Computed values

- V2S5 in P-3m1, No. 164: r2SCAN+rVV10 elastic shear modulus 18 GPa, E-modulus 44 GPa
- Ir3PtZnGa3 in P4mm, No. 99: r²SCAN elastic shear modulus 62 GPa, E-modulus 172 GPa
- Mn(H2PO4)2 in C2/c: r2SCAN+U+rVV10 elastic shear modulus 21 GPa, E-modulus 55 GPa
- PbY3Bi4Te12 in R3m, No. 160: r2SCAN+rVV10 elastic shear modulus 15 GPa, E-modulus 38 GPa
- In4GeTe3Se in Pa-3, No. 205: r2SCAN+rVV10 elastic shear modulus 19 GPa, E-modulus 48 GPa
- CuHgBeAlTe4 in P2221, No. 17: r2SCAN+rVV10 elastic shear modulus 25 GPa, E-modulus 64 GPa
- DyRuGeSi in P21/m, No. 11: r²SCAN elastic shear modulus 57 GPa, E-modulus 149 GPa
- SbPS3 in P21/c, No. 14: r2SCAN+rVV10 elastic shear modulus 14 GPa, E-modulus 33 GPa
- BiAlSn6O16 in C2/m, No. 12: r²SCAN elastic shear modulus 94 GPa, E-modulus 244 GPa
- Li2FeO2 in C2/m, No. 12: r2SCAN+U elastic shear modulus 65 GPa, E-modulus 162 GPa
- Ni3Ge2Si in P21/c: r²SCAN elastic shear modulus 77 GPa
- CsInSe2 in C2/c, No. 15: r2SCAN+rVV10 elastic shear modulus 7 GPa, E-modulus 17 GPa
- NdCu4P2 in R-3m, No. 166: r²SCAN elastic shear modulus 44 GPa, E-modulus 118 GPa
- Ca2BiBr in C2/c, No. 15: r²SCAN elastic shear modulus 15 GPa, E-modulus 38 GPa
- Fe5Ga2Si in I4/mmm, No. 139: r²SCAN elastic shear modulus 73 GPa, E-modulus 190 GPa
- Cu2HgO4 in Pbcm, No. 57: r²SCAN elastic shear modulus 33 GPa, E-modulus 88 GPa
- Zn4Be3Ge3O12S in P-43n: r²SCAN elastic shear modulus 51 GPa, E-modulus 136 GPa
- Na5Fe4(AsO4)5(SeO4) in I-4c2, No. 120: r2SCAN+rVV10 elastic shear modulus 54 GPa, E-modulus 138 GPa
- Pb2MoO5 in C2/m: r²SCAN elastic shear modulus 16 GPa, E-modulus 42 GPa
- Ti2Ir2PtZn in C2/m, No. 12: r²SCAN elastic shear modulus 102 GPa, E-modulus 267 GPa
- Fe5CoGa2 in P4/mmm, No. 123: r²SCAN elastic shear modulus 70 GPa, E-modulus 184 GPa
- CrFe2Pd4 in C2/m, No. 12: r²SCAN elastic shear modulus 67 GPa, E-modulus 178 GPa
- Tl6Cd2Br3Cl7 in Cm, No. 8: r2SCAN+rVV10 elastic shear modulus 8 GPa, E-modulus 22 GPa
- La6Cu7Sb8 in R3: r²SCAN elastic shear modulus 37 GPa, E-modulus 96 GPa